Computed values

Within GGA-PBE, the (100) surface of Ta2NbAl9 [C2/m] (13.6 Å film) (remark: doubtful: it includes the strain energy of another functional's geometry) is found to have an E_surf of 1.73 J/m². The point defect Zn_{Si} in cubic trivanadium silicide (25% Zn) was studied in GGA-PBE (remark: doubtful), where its DOS near E_F (about ±0.4 eV) equals 1.257 states/eV per atom. ZrGeO4 [I-4m2] was studied in GGA-PBEsol, where its calculated direct band gap equals 3.350 eV. Within LDA, TiNiCu [I4mm] is found to have an a-axis length of 3.062 Å and a c-axis lattice parameter of 7.727 Å. The point defect H_{i}[0] in MgCd4ZnSe6 [Pm] (24-atom cell) was studied in PBE+D3(BJ), where its calculated widest gap in the density of states around E_F equals 0.969 eV and its calculated energy separation between the highest filled and lowest empty states equals 0.000 eV. Within GGA-PBEsol, PbCrO4 [Cmmm] is found to have an E_form of -1.33 eV per atom. Experimentally, PbCrO4 (P21/c) has a formation enthalpy of -930.9 kJ/mol (298.15 K). The point defect Cd_{Ag} in Pt3Ag2 [C2/m] (25% Cd) was studied in LDA, where its DOS near E_F (about ±0.4 eV) equals 0.769 states/eV per atom. The (100) face of SiGe [Imm2] (3.9 Å film, hydrogen-capped) was studied in GGA-PBE, where its valence band maximum below the vacuum level equals 4.98 eV. Fe3CoB2 [Fmm2] was studied in MACE-MPA-0 (machine-learned potential), where its lowest ω_opt(Γ) (< 0 if imaginary) equals 116.5 cm⁻¹. Within GGA-PBE, Al12P9Sb2As [Cm] is found to have a volume of 22.5 A^3/atom. CoIr3Ga12 [Amm2] was studied in revPBE, where its DOS near E_F (about ±0.4 eV) equals 0.351 states/eV per atom and its enthalpy of mixing ΔH_mix from the P42/mnm end members IrGa3 and CoGa3 equals -3.898 meV atom⁻¹. An atomically thin sheet of ZrSnS2Se2 [P2/m] (3 layers) was studied in LDA (VWN) (remark: doubtful), where its DOS near E_F (about ±0.2 eV) equals 0.192 states/eV per atom. Within GGA-PBEsol, the (110) face of Cs2NiO2 [I4/mmm] (6.2 Å film) is found to have a mean nearest-neighbor separation of 2.185 Å, a z_max − z_min of the slab's atomic positions of 3.145 Å and a shortest nearest-neighbor distance of 1.686 Å. The point defect Si_{Ge}[0] (site 4 of 5) in SnGe5Si2 [R3m] (32-atom cell, from the pure elements) was studied in LDA (remark: doubtful: it includes the strain energy of another functional's geometry), where its E_f equals 0.14 eV. Mg2Bi3SbO12 [Cmm2] was studied in SevenNet-l3i5 (machine-learned potential), where its Hill-averaged shear modulus G_H equals 58.50 GPa, its Young's modulus E in the Hill approximation equals 151.1 GPa, its highest zone-center phonon frequency of the computed cell equals 654.8 cm⁻¹, its enthalpy of mixing ΔH_mix from the P42/mnm end members MgBi2O6 and MgSb2O6 equals 2.801 meV atom⁻¹, its Voigt-Reuss-Hill Poisson ratio ν_VRH equals 0.292 and its longitudinal wave speed c_L in a polycrystal equals 5.317 km s⁻¹. Within GGA-PBEsol, Cs2H4AsPO8 [Pm] is found to have a volume of 14.7 A^3/atom.